DFT results

formula	system	theory	remark	result
In2O3 with an amorphous structure	In atom (bonded to 6 O at 2.06 to 2.61 Å), no defects, quench #4	r²SCAN	such values missed their lab check, which had only other elements; a learned potential made the glass	C_Q (e²qQ/h) of ¹¹⁵In 187 MHz; quadrupole asymmetry parameter η 0.71
a-In–Ga–Zn–O with cation ratio In:Ga:Zn = 10:1:1	In atom (bonded to 5 O at 2.08 to 2.22 Å), no defects, quench #3	HSE06 on r2SCAN geometries	such values missed their lab check, which had only other elements; a learned potential made the glass	C_Q (e²qQ/h) of ¹¹⁵In 135 MHz
amorphous indium zinc oxide with an atomic In:Zn ratio of 1:2	In atom (bonded to 5 O at 2.06 to 2.33 Å), no defects, quench #1	r²SCAN	such values missed their lab check, which had only other elements; a learned potential made the glass	C_Q (e²qQ/h) of ¹¹⁵In -221 MHz; quadrupole asymmetry parameter η 0.37
amorphous In-Ga-Zn oxide (In:Ga:Zn = 2:1:1)	In atom (bonded to 5 O; to 6 O without the defect; 3.61 Å from the defect) at interstitial H (charge -1; as H on metal; nearest metals Ga at 1.8 Å, In at 2.0 Å, Zn at 2.5 Å, In at 3.1 Å and Ga at 3.2 Å)	HSE06 on r2SCAN geometries	such values missed their lab check, which had only other elements; a learned potential made the glass; usually not the lowest form at this charge	C_Q (e²qQ/h) of ¹¹⁵In 122 MHz
amorphous InGaZnO4 generated with a cooling rate of 270 K/ps	In atom (bonded to 6 O; 2.52 Å from the defect) at interstitial H (charge -1; as a hydroxyl; nearest metals Ga at 2.4 Å, In at 2.5 Å, Zn at 2.5 Å, In at 2.8 Å and In at 2.8 Å)	HSE06 on r2SCAN geometries	such values missed their lab check, which had only other elements; a learned potential made the glass; metals trap two of the electrons, and in HSE06 such forms are almost never as stable as charge +1; includes a lasting rearrangement of the glass	C_Q (e²qQ/h) of ¹¹⁵In -142 MHz
a-In–Ga–Zn–O with cation ratio In:Ga:Zn = 3:1:2	In atom (bonded to 6 O; 3.72 Å from the defect) at interstitial H (charge +1; as a hydroxyl; nearest metals Ga at 2.4 Å, In at 2.6 Å, In at 2.6 Å, Zn at 2.7 Å and In at 2.8 Å)	r²SCAN	such values missed their lab check, which had only other elements; a learned potential made the glass	C_Q (e²qQ/h) of ¹¹⁵In 260 MHz; quadrupole asymmetry parameter η 0.34
a-In–Ga–Zn–O with cation ratio In:Ga:Zn = 3:1:1	In atom (bonded to 5 O at 2.10 to 2.20 Å), no defects, quench #2	r²SCAN	such values missed their lab check, which had only other elements; a learned potential made the glass	C_Q (e²qQ/h) of ¹¹⁵In -215 MHz; quadrupole asymmetry parameter η 0.49
amorphous In-Ga-Zn oxide (In:Ga:Zn = 5:1:3)	In atom (bonded to 5 O; to 4 O without the defect; 2.55 Å from the defect) at interstitial H (charge -1; as a hydroxyl; nearest metals Zn at 2.4 Å, In at 2.6 Å, Zn at 2.6 Å, In at 2.7 Å and Zn at 2.9 Å)	r²SCAN	such values missed their lab check, which had only other elements; a learned potential made the glass; it may ionize in a larger cell; metals trap two of the electrons, and in HSE06 such forms are almost never as stable as charge +1; includes a lasting rearrangement of the glass	C_Q (e²qQ/h) of ¹¹⁵In 272 MHz; quadrupole asymmetry parameter η 0.57
a-In–Ga–Zn–O with cation ratio In:Ga:Zn = 1:2:1	In atom (bonded to 5 O at 2.15 to 2.18 Å), no defects, quench #4	r2SCAN with semicore states	such values missed their lab check, which had only other elements; a learned potential made the glass	C_Q (e²qQ/h) of ¹¹⁵In 260 MHz
a-In–Ga–Zn–O with cation ratio In:Ga:Zn = 5:1:6	In atom (neighbours O at 2.13, 2.18, 2.19, 2.21 and 2.34 Å; H at 2.01 Å; nearest metal Zn at 3.12 Å; 2.01 Å from the defect) at an O vacancy holding two H (charge 0; as two H on metals; the missing O was bonded to 3 In; nearest metals In at 2.0 Å, In at 2.4 Å, In at 2.5 Å, In at 2.6 Å and In at 3.1 Å)	r²SCAN	such values missed their lab check, which had only other elements; a learned potential made the glass; includes a lasting rearrangement of the glass	C_Q (e²qQ/h) of ¹¹⁵In -145 MHz; quadrupole asymmetry parameter η 0.59
amorphous In-Ga oxide (In:Ga = 3:1)	In atom (bonded to 5 O; to 6 O without the defect; 3.59 Å from the defect) at an O vacancy holding one H (charge -1; as H on metal; the missing O was bonded to 4 In; nearest metals Ga at 1.6 Å, In at 2.2 Å, In at 2.3 Å, In at 2.6 Å and In at 3.7 Å)	HSE06 on r2SCAN geometries	such values missed their lab check, which had only other elements; a learned potential made the glass; it may ionize in a larger cell; metals trap two of the electrons, and in HSE06 such forms are almost never as stable as charge +1	C_Q (e²qQ/h) of ¹¹⁵In 351 MHz
amorphous indium zinc oxide with an atomic In:Zn ratio of 5:1	In atom (bonded to 5 O at 2.08 to 2.24 Å) (the lower in coupling of 2 such), no defects, quench #2	HSE06 on r2SCAN geometries	such values missed their lab check, which had only other elements; a learned potential made the glass	C_Q (e²qQ/h) of ¹¹⁵In 257 MHz
a-In–Ga–Zn–O with cation ratio In:Ga:Zn = 4:2:3	In atom (bonded to 5 O at 2.04 to 2.19 Å), no defects, quench #2	r²SCAN	such values missed their lab check, which had only other elements; a learned potential made the glass	C_Q (e²qQ/h) of ¹¹⁵In 215 MHz; quadrupole asymmetry parameter η 0.20
amorphous indium gallium oxide with an atomic In:Ga ratio of 1:1	In atom (bonded to 5 O at 2.07 to 2.27 Å), no defects, quench #3	r²SCAN	such values missed their lab check, which had only other elements; a learned potential made the glass	C_Q (e²qQ/h) of ¹¹⁵In -151 MHz; quadrupole asymmetry parameter η 0.12
amorphous indium zinc oxide with an atomic In:Zn ratio of 1:1	In atom (bonded to 5 O; to 6 O without the defect; 2.52 Å from the defect) at an O vacancy (charge +2; the missing O was bonded to 2 In and 2 Zn; nearest metals Zn at 2.1 Å, In at 2.3 Å, In at 2.5 Å, Zn at 3.0 Å and Zn at 3.1 Å)	r²SCAN	such values missed their lab check, which had only other elements; a learned potential made the glass	C_Q (e²qQ/h) of ¹¹⁵In 250 MHz; quadrupole asymmetry parameter η 0.39